compound & space group & system & method & remark & result \\
\hline
aluminium & Fm-3m & cleavage fracture on a (111) plane decorated with Si_Al substitutional defects, silicon sheet concentration 3.63/nm², equivalent to 1 in every 4 primitive planar cells, neutral supercell, split at an interlayer distance of 2.30 Å & RPBE on rescaled r2SCAN geometries & not checked against measurements & relaxed cleavage energy (sum over both faces) 1.456 J m⁻² \\
Cu & Fm-3m & cleavage on the (210) plane, cut between atomic planes 0.80 Å apart & r2SCAN meta-GGA & not checked against measurements & relaxed work of separation W$_{sep}$ in the 1×1 surface cell (both surfaces combined) 3.81 J m⁻²; rigid W$_{sep}$ (both faces together, unrelaxed) 3.94 J m⁻²; critical cleavage stress σ$_c$ for rigid separation 22.9 GPa; crack opening at the maximum of the traction–separation curve 0.6 angstrom; rigid W$_{sep}$ per broken bond 0.35 eV \\
tantalum(III) nitride & P-6m2 & (10-10) cleavage, WC-type lattice, fracture surfaces ending in N and Ta respectively, their top layers 1.70 Å apart in the bulk & PBEsol on rescaled r2SCAN geometries & not checked against measurements & relaxed work of separation W$_{sep}$ in the 1×1 surface cell (both surfaces combined) 4.22 J m⁻²; rigid W$_{sep}$ (both faces together, unrelaxed) 6.84 J m⁻²; σ$_{max}$ of the rigid traction–separation curve (estimated at the r²SCAN peak position) 62.8 GPa \\
elemental silicon & Fd-3m & (210) cleavage, cut with steps, periodic cell with sides 6.66 and 10.18 Å and included angle 103° & PBEsol on rescaled r2SCAN geometries & not checked against measurements; may be of another magnetic state & ideal work of separation to form two relaxed surfaces in the most favorable configuration found with r2SCAN 2.98 J m⁻² \\
elemental iron & Im-3m & (100) cleavage, split where the atomic layer spacing is 1.39 Å & DFT (PBEsol) & not checked against measurements & relaxed work of separation W$_{sep}$ in the 1×1 surface cell (both surfaces combined) 6.19 J m⁻²; rigid W$_{sep}$ (both faces together, unrelaxed) 6.21 J m⁻²; critical cleavage stress σ$_c$ for rigid separation 41.1 GPa; crack opening at the maximum of the traction–separation curve 0.6 angstrom; rigid W$_{sep}$ per broken bond 0.50 eV \\
cobalt metal & P6$_3$/mmc & cleavage fracture on a (0001) plane decorated with Mo_Co substitutional defects, molybdenum sheet concentration 4.78/nm², equivalent to 1 in every 4 primitive planar cells, neutral supercell, split at an interlayer distance of 1.98 Å & r2SCAN+rVV10 on rescaled PBEsol geometries & not checked against measurements & relaxed cleavage energy (sum over both faces) 5.12 J m⁻² \\
rhodium aluminide & Pm-3m & (111) cleavage, stepped cleavage surface, 4.21 Å × 7.29 Å surface cell & PBEsol on rescaled r2SCAN geometries & not checked against measurements & ideal work of separation to form two relaxed surfaces in the most favorable configuration found with r2SCAN 4.95 J m⁻² \\
beryllium & P6$_3$/mmc & (0001) cleavage, split where the atomic layer spacing is 1.78 Å & r2SCAN meta-GGA & not checked against measurements & relaxed work of separation W$_{sep}$ in the 1×1 surface cell (both surfaces combined) 3.64 J m⁻²; rigid W$_{sep}$ (both faces together, unrelaxed) 3.68 J m⁻²; critical cleavage stress σ$_c$ for rigid separation 39.1 GPa; crack opening at the maximum of the traction–separation curve 0.49 angstrom; rigid W$_{sep}$ per broken bond 0.34 eV \\